Computed values

compound	space group	method	calculated band gap [eV]
WTiO4	Pmn2_1	MS2	0.00